DFT results

Task: estimate the r²SCAN result for Al₃MnSr (Pm-3m).
Answer: small-sphere absorption in water over the 400–700 nm range 11 μm²/μm³ and small-sphere absorption in water over the 700–1350 nm range 4.3 μm²/μm³

Task: estimate the r²SCAN result for Sn₃Pd₄La₂ (Cmce).
Answer: small-sphere absorption in water over the 400–700 nm range 19 μm²/μm³ and small-sphere absorption in water over the 700–1350 nm range 5.5 μm²/μm³

Q: What does r²SCAN give for BaZn3Ge2 (C2/m)?
A: The small-sphere absorption in water over the 400–700 nm range is 11 μm²/μm³ and the small-sphere absorption in water over the 700–1350 nm range is 4.4 μm²/μm³.

Task: estimate the r²SCAN result for AlScSi (P-62m).
Answer: small-sphere absorption in water over the 400–700 nm range 12 μm²/μm³ and small-sphere absorption in water over the 700–1350 nm range 4.1 μm²/μm³

Q: What does r²SCAN give for ScNiIn2 (I4/mmm)?
A: The small-sphere absorption in water over the 400–700 nm range is 15 μm²/μm³ and the small-sphere absorption in water over the 700–1350 nm range is 4.6 μm²/μm³.

Task: estimate the r²SCAN result for InIr₄Sr₂Ge₃ (P-4m2).
Answer: small-sphere absorption in water over the 400–700 nm range 20 μm²/μm³ and small-sphere absorption in water over the 700–1350 nm range 5.3 μm²/μm³

Task: estimate the r²SCAN result for InAgSr₂ (P2₁/m).
Answer: small-sphere absorption in water over the 400–700 nm range 38 μm²/μm³ and small-sphere absorption in water over the 700–1350 nm range 6.7 μm²/μm³

Task: estimate the r²SCAN result for SnAu₆Ca (P-1).
Answer: small-sphere absorption in water over the 400–700 nm range 22 μm²/μm³ and small-sphere absorption in water over the 700–1350 nm range 3.1 μm²/μm³